Computed values

Calculations on Ti4Co5Pt (P4/mmm) with SevenNet-l3i5 (machine-learned potential) yield an enthalpy of formation of -0.4 eV atom⁻¹. With rev-vdW-DF2, we obtain for Si4C3Ge (P3m1) an enthalpy of formation of 0.0 eV atom⁻¹. With DFT-PBE, we obtain for FePtNi2 (Fm-3m) (remark: doubtful: a missing or small moment may come from starting with too little spin, or none) an enthalpy of formation of 0.2 eV atom⁻¹. Calculations on In4AsN3 (Cm) with DFT (LDA) (remark: doubtful: it includes the strain energy of another functional's geometry) yield an enthalpy of formation of 0.0 eV atom⁻¹. With DFT-PBEsol, we obtain for lanthanum niobate (P2/c) (remark: doubtful: it includes the strain energy of another functional's geometry) an enthalpy of formation of -3.2 eV atom⁻¹. Calculations on Y3AlN4 (R-3m) with WC yield an enthalpy of formation of -1.8 eV atom⁻¹. Calculations on CuCd2ZnO4 (Pm) with PBE+D4 (remark: doubtful: it includes the strain energy of another functional's geometry) yield an enthalpy of formation of -0.9 eV atom⁻¹. With WC, we obtain for Au4InBi (P-6m2) (remark: doubtful: it includes the strain energy of another functional's geometry) an enthalpy of formation of 0.0 eV atom⁻¹.